- zinc-blende GaAs (F-43m), S on As's site next to Si on As's site, charge 0, Cs symmetry: HSE06 at r²SCAN's lattice mean Si–Ga distance over 4 neighbors of the defect Si atom in a 64-site cell with one k-point 2.375 Å, mean S–Ga distance over 4 neighbors of the defect S atom in a 64-site cell with one k-point 2.489 Å